Calculated properties

* Hf₆Ti₂₀FeC₂₇ in Fm3̄m: r2SCAN bulk modulus 255 GPa
* InGaAs₂ in I4̄2d: r²SCAN+rVV10 bulk modulus 67 GPa
* Mn₂Ir₃Al₃ in P4/mmm: r2SCAN bulk modulus 172 GPa
* KV₃Si₆O₁₇ in Cm: r²SCAN+U+rVV10 bulk modulus 48 GPa
* Mn₃FeNiSi₅ in P2₁2₁2₁: r2SCAN bulk modulus 186 GPa
* Sc₂V₆Ru₁₆ZnGe₃Sb₄ in R3̄m: r2SCAN bulk modulus 228 GPa
* Co₂P in Fm3̄m: r²SCAN+rVV10 bulk modulus 250 GPa
* As2Te2Se in R-3m: r²SCAN+rVV10 bulk modulus 36 GPa
* NaTlRhMo2O3(PO4)3 in P1: r²SCAN+U bulk modulus 99 GPa
* CrTh₂N₄ in I4/mmm: r2SCAN bulk modulus 228 GPa
* Th₂TiWN₆ in R3, no spin: r2SCAN bulk modulus 186 GPa
* ScWRu2 in Fm-3m: PBEsol bulk modulus 242 GPa